Computed values

Calculations on Y_Ge in alpha-quartz germanium oxide (charge 0, spin 1/2, about C1 symmetry, nucleus: Ge with 4 O at 1.70 to 1.77 Å, 4.03 Å from the atom with the most spin) with r2SCAN on HSE06 geometries (remark: a lower, rearranged state exists; the isotropic part lacks core polarization) yield a ⁷³Ge Fermi contact hyperfine interaction of 2.96 MHz and a ⁷³Ge anisotropic hf coupling A_aniso (A∥ = A_iso + 2A_aniso) of -0.10 MHz.